Computed values

- 4H-SiC (P63mc) with P on 6.25% of the Si sites (3.0×10²¹ cm⁻³), periodic array of neutral dopants, site beside 4 C (quasi-cubic), at the undoped r2SCAN lattice, site symmetry 3m, no spin-orbit coupling: r2SCAN meta-GGA (remark: the same calculation in HSE06 missed its lab check; another form is close in energy, and other methods may prefer it; the Fermi level is uncertain) Fermi energy EF above the valence-band maximum (VBM) 2.968 eV
- polar orthorhombic (Pca21) Hf0.5Zr0.5O2 with Ce on 18.8% of the cation sites, stress-free, one quasi-random Hf13Zr13Ce6O64 cell, uniform polarization reversal through the tetragonal structure: HSE06 on r2SCAN+rVV10 geometries theoretical band gap (at the transition state) 3.90 eV
- diamond (carbon), germanium-vacancy complex (V_{C}–Ge_{C}), ground-state configuration in each charge state: r2SCAN meta-GGA relaxation volume in charge state -2 with the Fermi level at the valence band maximum 5.8 Å^3, relaxation volume of the defect with charge -2, electron chemical potential at the CBM 4.1 Å^3, strain derivative of the defect formation energy, dE_f/dε, for biaxial tension in the (001) plane, q = -2, EF at the VBM -289 meV/%, dE_f/dε for uniaxial stress ∥ [110] (ε > 0 in tension, q = -2, EF = E_VBM, min. over orientations) -310 meV/%, max. dE_f/dε over orientations (uniaxial stress ∥ [110], tensile ε > 0, q = -2, EF = E_VBM) 24 meV/%
- gas-phase reaction SiHMe3 + HF → SiHMe2F + CH4: PBE0-D3(BJ) reaction enthalpy ΔHr at T = 298 K -136.9 kJ/mol, reaction entropy at a temperature of 298 K and a pressure of 1 bar 5 J/(mol K)
- ZnO (P63mc) with Ta on 2.08% of the Zn sites (8.8×10²⁰ cm⁻³), periodic array of neutral dopants, at the undoped r2SCAN lattice, site symmetry 3m, no spin-orbit coupling: TASK on r2SCAN geometries (remark: the same calculation in HSE06 missed its lab check) optical effective mass along the c axis (undoped host, rigid bands, same electron concentration) 0.420 m_0, optical mass tensor component normal to c for undoped host bands rigidly filled to the same electron density 0.439 m_0
- HfO2:(La,Nb) in the polar Pca2₁ phase, on 6.25% and 6.25% of cation sites respectively, single-domain (001) epitaxial film at 0% in-plane biaxial strain, single Hf28La2Nb2O64 SQS, 1 ∥ long axis, 3 ∥ polarization defined relative to the fluorite phase: r2SCAN meta-GGA (remark: not checked against measurements) C44 89 GPa, C55 80 GPa, C66 121 GPa
- α-cristobalite SiO2(101) slab with single (Q3) silanols at a coverage of 4.9 nm⁻², C atom (in C4H12NSi; bonded to 3 H and Si; one of 2 alike) of the adsorbed product of the step O-H* + SiMe2(NMe2)2 → O-SiMe2(NMe2)* + HNMe2, at a coverage of 0.61/nm²: PBEsol ΔSCF on r2SCAN+rVV10 geometries (remark: not checked against measurements; the product may have lower forms) C 1s binding energy shift relative to C bonded to 3 H and one Si in gas-phase SiMe2(NMe2)2 0.46 eV
- dissociation of RhO(OH)2 into Rh(OH)2 and O in the gas phase: PBE0-D3(BJ)//ωB97X-D3(BJ) (remark: not checked against measurements) ΔE_diss(0 K) 3.77 eV
- NH2NH on Mo(110) at an initial Cp coverage of 2.3 nm⁻², supercell area of 1.75 nm²: rev-vdW-DF2 (remark: this method missed its lab check on clean surfaces; the clean surface's cell may differ in width) shift in adsorption energy vs. the clean surface (positive if weaker) 0.26 eV
- SiC in P63mc, N on C's site at the stacking fault (4,1) on (0001), 4H polytype, Zhdanov numbers counted towards the Si face, charge +1: r2SCAN (VASP) (remark: not checked against measurements; uncertain by about 0.005 eV from the potential step across the fault) segregation energy (on the site nearest the fault plane, negative if bound, from the bulk's hexagonal site, from the side of the polar fault on which the guest's energy is lower) 0.093 eV, segregation energy (on the lowest site near the fault, negative if bound, from the bulk's hexagonal site, from the side of the polar fault on which the guest's energy is lower) 0.037 eV
- gaseous Te(NHMe), name: (methylamido)tellurium: ωB97M-V//ωB97X-D3(BJ) (remark: not checked against measurements) adiabatic electron affinity 1.55 eV
- dissociation of SiCl2(OH2) into SiCl(OH2) and Cl in the gas phase: PBE0-D3(BJ)//ωB97X-D3(BJ) (remark: not checked against measurements) ΔE_diss(0 K) 4.40 eV
- diamond cubic silicon, tellurium–arsenic defect pair (Te_{Si}–As_{Si}), charge +1, atom: Si with 3 Si at 2.33 to 2.35 Å and 1 Te at 2.59 Å, 2.6 Å from the defect: HSE06 ΔSCF on r2SCAN geometries (remark: such values missed their lab check; one k-point can split like atoms by about 0.3 eV; the frozen core may make Si's shifts 10 to 20% too large) Si 2p core-level shift relative to the perfect crystal 0.85 eV
- HCOOH adsorbed on TiN(111), with a full layer of O in the places of the next N, coverage 1.08 per nm², reacted: split into CHO2 (on Ti) and H (on O), 1 O-H bond opened: vdW-DF2 (remark: not checked against measurements; an idealized termination; other products may be lower) reactive adsorption energy relative to the gas-phase molecule (negative = exothermic) -1.71 eV
- LuPdIn intermetallic in P-62m: LAK (remark: not checked against measurements) ρ₀λ product along a (constant mean free path approximation) 23.5 ×10⁻¹⁶ Ω m², resistivity–mean free path product for transport along c, constant-λ approximation 9.21 ×10⁻¹⁶ Ω m², directionally averaged resistivity–mean free path product, constant-λ approximation 15.5 ×10⁻¹⁶ Ω m²
- vacant O site in amorphous In–Zn oxide (In:Zn = 1:5), mean over samples, EF = E_CBM, vs. ½O2: HSE06 hybrid DFT (remark: a learned potential made the glass; not checked against measurements) combined formation (lowest) and long-range migration energy, E_f + Eb, in the +2 charge state 3.15 eV